| Formula | Case | Method | Remark | C_Q (e²qQ/h) of ¹⁷O [MHz] | η<sub>Q</sub> |
|---|---|---|---|---|---|
| amorphous InGaZnO<sub>4</sub> quenched at 3 K/ps | O atom (bonded to 2 In and 2 Zn; 3.82 Å from the defect) at an O vacancy (charge +2; the missing O was bonded to 3 In; nearest metals In at 1.9 Å, In at 2.3 Å, In at 2.3 Å, Ga at 3.0 Å and Ga at 3.5 Å) | DFT (r2SCAN) | such values missed their lab check; a learned potential made the glass | -1.08 | 0.42 |